Simulation summary

Task: estimate the r2SCAN+rVV10 result for GaN(10-10) (one OH per top Ga, one H per top N) after HF adsorption of 6.1 nm⁻² (0.99 nm² cell) (remark: a rebuilt layer, which a real surface needn't reach).
Answer: mean atoms-in-molecules (AIM) charge by Bader partitioning for added F with Ga coordination number 1 -0.78 e and average F–Ga distance for added F with 1 bonded Ga neighbours 1.835 Å

Task: estimate the r2SCAN+rVV10 result for the Al(100) surface carrying 0.8 adsorbed nitrogen atoms per nm², with no termination before adsorption (1.27 nm² cell) (remark: a rebuilt layer, which a real surface needn't reach).
Answer: ⟨Q_Bader⟩ for added N bound to 4 Al, the highest of which is more than 0.6 Å above it -2.58 e and average distance between added N and its bonded Al neighbors (4 in all, at least one more than 0.6 Å above it) 1.870 Å

Task: estimate the r2SCAN+rVV10 result for tetragonal SrTiO3(001) with a TiO2 top layer, initially bare, after 9.9 HCl per nm² are adsorbed (1.21 nm² cell) (remark: a rebuilt layer, which a real surface needn't reach).
Answer: mean net Bader charge of added Cl with 1 H and 1 Sr neighbors -0.41 e, mean Cl-Sr bond length for added Cl bonded to 1 H and 1 Sr 3.041 Å and mean H–Cl bond length for added Cl bonded to 1 H and 1 Sr 1.355 Å

Task: estimate the r2SCAN+rVV10 result for HCl-treated amorphous InGaZnO4 (bare before treatment, 3.4 HCl/nm² adsorbed) (1.16 nm² cell) (remark: a rebuilt layer, which a real surface needn't reach; one patch of a glass that a learned potential made).
Answer: mean atoms-in-molecules (AIM) charge by Bader partitioning for added Cl with Ga coordination number 1 -0.61 e and average Cl–Ga distance for added Cl with 1 bonded Ga neighbours 2.145 Å

Q: What does r2SCAN+rVV10 give for Ge(110) with 1 ML on-top H (one per top Ge) and 0.7 O/nm² adsorbed (1.36 nm² cell)?
A: The mean net Bader charge of added O with 1 Ge and 1 H neighbors is -1.19 e, the mean Ge–O bond length for added O bonded to 1 Ge and 1 H is 1.804 Å and the mean O-H bond length for added O bonded to 1 Ge and 1 H is 0.964 Å.